Simulation summary

According to rSCAN, MoSn2 in I4/mcm has an electronic DOS in a window of about ±0.4 eV centered on the Fermi energy of 0.447 states/eV per atom.
At the DFT (PBEsol) level, a neutral Ca vacancy in Ca2PtNiN in P4/mmm (30-atom cell, from the pure elements) shows a formation energy of 4.08 eV.
According to HSE06 hybrid DFT, a neutral native N interstitial (N_i) in Cr2MoN4Nb in No. 156 (32-site supercell) (remark: doubtful) has a max. atomic spin moment m_s of 2.775 μ_B.
At the N12 level, Ca at the La position (Ca_La) in La4Rh in No. 141 (sublattice concentration 1/24) shows an electronic DOS in a window of about ±0.4 eV centered on the Fermi energy of 1.512 states/eV per atom.
At the vdW-DF-cx level, a (100) film of Zr2ZnIn (about 11 Å thick ({110} on the underlying tetragonal axes)) shows a calculated VBM–CBM gap of 0.00 eV.
According to DFT (PBEsol), a GeTiZr(001) slab in No. 139 (7.4-Å-thick slab) has an electronic DOS in a window of about ±0.2 eV centered on the Fermi energy of 1.228 states/eV per atom.
According to DFT (PBEsol), a N4Ta3V(11-20) slab in No. 187 (7.2-Å-thick slab) has a workfunction of 4.33 eV.
At the MACE-MPA-0 (machine-learned potential) level, Co5CuGa4 in No. 123 shows a lowest optical phonon frequency at Γ (imaginary shown as negative) of 77.39 1/cm.
According to r2SCAN meta-GGA, NbRu4Ti3 in No. 123 has a unit cell dimension a of 3.082 Å, a c lattice constant of 12.41 Å, a ρ of 9.030 g/cm3, a mean nearest-neighbour distance of 2.665 Å and a shortest interatomic contact of 2.654 Å.
According to DFT (PBEsol), the (110) surface of TiAu2Zn2 in Cmcm (8.2 Å film) has an electronic DOS in a window of about ±0.2 eV centered on the Fermi energy of 0.713 states/eV per atom.
At the PET-OMat-S (machine-learned potential) level, W6Mo in Fmmm shows a bulk modulus K of 287 GPa.
According to HSE06 hybrid DFT, an O4OsRb2(101) slab in No. 121 (5.1-Å-thick slab) has a calculated minimum direct band gap of 2.636 eV.